Calculated properties

Within rev-vdW-DF2, the reaction IrO(CH2CHCH2)* → Ir(CH2CHCH2)* + O* on Ir(111) is found to have an iridium-oxygen distance in the activated complex (bond being broken) of 2.43 Å, an abs(ν$_{imag}$) at the TS, rigid slab of 175 cm⁻¹, a net Bader charge of the adsorbate at the transition state of -0.46 e and a ΔZPE‡ (forward) of -0.01 eV.